Within rev-vdW-DF2, the band of the wag of NH2 bonded to N and Ru (mixed with the N-N stretch of NH2 bonded to N and Ru; skeletal bend at Ru bonded to two N and two O; one mode per cell) at the reacting site after the step O-Ru(EtCp)* + N2H4 → O-Ru(NHNH2)* + EtCpH (earlier: Ru(EtCp)(dmpd) binds at O-H and loses dmpd as Hdmpd; dmpd = 2,4-dimethylpentadienyl) on (101) surface of α-cristobalite SiO₂ with 4.9 Q³ silanols/nm² (supercell cross-section 1.6 nm²) (remark: such values missed their lab check in r2SCAN+rVV10; the product may have lower forms) is found to have an ω_harm of 1040 cm^-1.